- TiPt2TeSSe4, two-dimensional (2D) nanosheet: revPBE (remark: doubtful: it includes the strain energy of another functional's geometry) E_mix (reference: TiPt2S2Se4 and TiPt2Te2Se4 sheets of the same type) 45.33 meV/atom